Calculated properties

When the (11-20) surface plane of Ag1 Te6 Ti3 [R-3] (9.8 Å film) is calculated with HSE12s, the density of states within about 0.2 eV of the Fermi energy is 0.287 states/eV per atom. When the (10-10) surface plane of Ni1 Si2 Sr1 [R-3m] (6.7 Å film) is calculated with DFT (LDA) (remark: doubtful), the density of states within about 0.2 eV of the Fermi energy is 0.522 states/eV per atom. When the (111) surface plane of N1 Ni8 [Fm-3m] (8.2 Å film) is calculated with optPBE-vdW, the density of states within about 0.2 eV of the Fermi energy is 1.566 states/eV per atom, the spin polarization near the Fermi level is -40.98 % and the max. atomic spin moment m_s is 0.663 Bohr magnetons. We ran DFT (r2SCAN) on the (11-20) surface of WMo2CrN4 [P-6m2] (4.2 Å film) and found that its density of states within about 0.2 eV of the Fermi energy is 0.452 states/eV per atom. When a (100) film of Ta7Mo (about 9 Å thick ({110} on the underlying cubic axes), with Cr for the outermost Mo) is calculated with hybrid DFT (HSE06), the density of states within about 0.2 eV of the Fermi energy is 0.776 states/eV per atom. When C3 Si2 Ta1 [P3m1] is calculated with DFT (PBEsol), the density of states within about 0.2 eV of the Fermi energy is 0.436 states/eV per atom. We ran DFT (PBEsol) on the (100) surface of AuSn5Sb4 [I4/mmm] (4.2 Å film) (remark: doubtful) and found that its density of states within about 0.2 eV of the Fermi energy is 0.571 states/eV per atom. We ran HISS on the (11-20) surface plane of Co3 Cu1 [R-3m] (3.7 Å film) (remark: doubtful: the cells may be in different spin or electronic states, so their differences needn't come from the stated change) and found that its density of states within about 0.2 eV of the Fermi energy is 0.168 states/eV per atom, its spin polarization near the Fermi level is 12.80 % and its max. atomic spin moment m_s is 2.340 Bohr magnetons. When Al3 Mo2 V2 [R-3m] is calculated with DFT (PBEsol), the density of states within about 0.2 eV of the Fermi energy is 0.712 states/eV per atom, the VRH shear modulus G is 60.36 GPa, the polycrystalline Young's modulus (Hill) is 163.1 GPa, the single-crystal elastic constant C11 is 279.6 GPa, the single-crystal elastic constant C12 is 139.6 GPa and the single-crystal elastic constant C13 is 125.5 GPa. We ran SG4 on the (110) surface plane of Mg1 Ni2 Ta1 [P4/mmm] (6.5 Å film) and found that its density of states within about 0.2 eV of the Fermi energy is 0.684 states/eV per atom. When B1 Rh2 [Pnnm] is calculated with DFT (PBEsol), the density of states within about 0.2 eV of the Fermi energy is 0.867 states/eV per atom, the VRH shear modulus G is 69.11 GPa, the polycrystalline Young's modulus (Hill) is 190.7 GPa, the ν_H is 0.379, the polycrystalline longitudinal sound velocity is 5.901 km s⁻¹ and the polycrystalline transverse sound velocity is 2.602 km s⁻¹. We ran DFT (r2SCAN) on the (100) surface plane of Ge1 Ni6 Te2 [I4mm] (3.7 Å film) and found that its density of states within about 0.2 eV of the Fermi energy is 1.092 states/eV per atom. We ran LDA (VWN) on the (100) surface plane of Ag5 Sn1 [Cmmm] (6.3 Å film) and found that its density of states within about 0.2 eV of the Fermi energy is 0.381 states/eV per atom. When the (001) surface plane of Au1 Sb1 Sn3 [P2_1/c] (12.0 Å film) is calculated with hybrid DFT (HSE06), the density of states within about 0.2 eV of the Fermi energy is 0.364 states/eV per atom. We ran hybrid DFT (HSE06) on a (100) thin film of Al1 Mo1 (about 8 Å thick, with Ti for the outermost Al) and found that its density of states within about 0.2 eV of the Fermi energy is 0.570 states/eV per atom. We ran BEEF-vdW on Pd3CuIn2 [P4/mmm] and found that its density of states within about 0.2 eV of the Fermi energy is 0.380 states/eV per atom.